{"formula": "gas-phase dissociative ionization e⁻ + CoCp → Co⁺ + Cp + 2 e⁻", "xc": "B2GP-PLYP-D3(BJ)//ωB97X-D3(BJ)", "remark": "not checked against measurements", "thermochemical threshold at 0 K [eV]": 10.41}
{"formula": "CH₂SH⁺ formation from an isolated HSCH₂CH₂SH molecule (e⁻ + HSCH₂CH₂SH → CH₂SH + CH₂SH⁺ + 2e⁻)", "case": "parent molecule: 1,2-ethanedithiol", "xc": "ωB97M-V//ωB97X-D3(BJ)", "remark": "not checked against measurements", "thermochemical threshold at 0 K [eV]": 10.78}
{"formula": "electron-impact dissociative attachment of ZnF₂ gas forming ZnF and F⁻", "xc": "CCSD(T)//ωB97X-D3(BJ)", "remark": "not checked against measurements", "thermochemical threshold at 0 K [eV]": 1.91}
{"formula": "gas-phase electron-impact dissociative ionization CH + e⁻ → C⁺ + H + 2e⁻", "xc": "CCSD(T)//ωB97X-D3(BJ)", "remark": "not checked against measurements", "thermochemical threshold at 0 K [eV]": 14.62}
{"formula": "O⁻ formation from gas-phase SiO by electron attachment with loss of atomic Si", "xc": "ωB97M-V//ωB97X-D3(BJ)", "remark": "not checked against measurements", "thermochemical threshold at 0 K [eV]": 6.78}
{"formula": "electron-impact dissociative attachment of SiCl₂(NH₂)₂ gas forming SiCl(NH₂)₂ and Cl⁻", "xc": "r2SCAN-D4//ωB97X-D3(BJ)", "remark": "not checked against measurements", "thermochemical threshold at 0 K [eV]": 1.24}
{"formula": "gas-phase dissociative ionization e⁻ + SeCl(NMe2) → SeCl + NMe2⁺ + 2 e⁻", "xc": "ωB97M-V//ωB97X-D3(BJ)", "remark": "not checked against measurements; a ground state's spin is unsure; the ion is taken intact, though it has a lower isomer", "thermochemical threshold at 0 K [eV]": 11.11}
{"formula": "the gas-phase ion-pair formation e⁻ + NbMe → Nb⁺ + CH3⁻ + e⁻", "xc": "B2GP-PLYP-D3(BJ)//ωB97X-D3(BJ)", "remark": "not checked against measurements; an atom's spin-orbit lowering may be too small", "thermochemical threshold at 0 K [eV]": 9.27}
{"formula": "gas-phase ion-pair formation e⁻ + B(NHMe)3 → B(NHMe)2⁺ + NHMe⁻ + e⁻", "xc": "ωB97M-V//ωB97X-D3(BJ)", "remark": "not checked against measurements", "thermochemical threshold at 0 K [eV]": 9.97}
{"formula": "gas-phase ion-pair formation e⁻ + HfCp(NMe2) → Hf(NMe2)⁺ + Cp⁻ + e⁻", "xc": "B2GP-PLYP-D3(BJ)//ωB97X-D3(BJ)", "remark": "not checked against measurements", "thermochemical threshold at 0 K [eV]": 8.22}
{"formula": "electron-induced ion-pair dissociation of gaseous AsH₂(SiH₃) into SiH₃⁺ and AsH₂⁻", "xc": "B2GP-PLYP-D3(BJ)//ωB97X-D3(BJ)", "remark": "not checked against measurements", "thermochemical threshold at 0 K [eV]": 9.62}
{"formula": "the gas-phase ion-pair formation e⁻ + CoCp(CO)2 → CoCp(CO)⁻ + CO⁺ + e⁻", "xc": "B2GP-PLYP-D3(BJ)//ωB97X-D3(BJ)", "remark": "not checked against measurements; the double hybrid and the other functionals disagree", "thermochemical threshold at 0 K [eV]": 16.25}